Calculated properties

Within r2SCAN, Sc₂Ru₅AlB₂ (No. 127) is found to have a closest Ru–B contact distance of 2.18 Å, a closest Ru–Al contact distance of 2.59 Å and a closest Sc–B contact distance of 2.62 Å.
ZnAl₂Se₄ (No. 121) was studied in r2SCAN, where its closest Al–Se contact distance equals 2.41 Å and its closest Zn–Se contact distance equals 2.46 Å.
Within r2SCAN+rVV10, In2(SO4)3·5H2O (P-1) is found to have a closest H–O contact distance of 0.98 Å, a closest S–O contact distance of 1.46 Å and a closest In–O contact distance of 2.11 Å.
Within r2SCAN+rVV10, RbPt₂Te₃ (No. 166) is found to have a closest Pt–Te contact distance of 2.62 Å and a closest Rb–Pt contact distance of 3.41 Å.